Calculated properties

Within r2SCAN+rVV10, an F atom (bonded to Hf of the surface; F-surface Hf 1.99 Å) of reacted NF3 (split into NO (with O from the slab, on O) and 3 × F (on Hf)) on hydroxylated monoclinic HfO2(001) surface (7.6 bridging OH/nm²) (0.95 nm⁻² coverage) (remark: other products may be lower) is found to have a z − z(top heavy atom of the adsorbate-free surface) of 0.7 Å.